[GFN1-xTB (tight binding)] gray tin (tin), +1.6% biaxial strain in (110), no Poisson relaxation: E_strain = 7.296 meV atom⁻¹, direction-averaged in-plane stress σip (positive for tension) = 2.026 GPa